DFT results

Compound & Space group & Case & Functional & Remark & Electron effective mass [m_0] \\
\hline
CsKO8Br2 & R-3m, #166 & - & DFT (r2SCAN) & - & 0.81 \\
MgSn4ZnO6 & Cm, #8 & ultrathin sheet, number of layers: 2 & HISS & - & 0.91 \\
ThNiPb & F-43m, #216 & - & r²SCAN+rVV10 & - & 0.29 \\
Cd4S3Te & Cm & - & hybrid DFT (HSE06) & - & 0.15 \\
Zn3V2O8 & R-3m & - & DFT (r2SCAN) & - & 3.62 \\
SrVSbO6 & Cm, #8 & - & hybrid DFT (HSE06) & doubtful & 3.93 \\
Rb2LiIrH6 & P-3m1, #164 & - & hybrid DFT (HSE06) & - & 0.98 \\
Ca3MgNb2N6 & P1, #1 & - & TPSS & - & 0.80 \\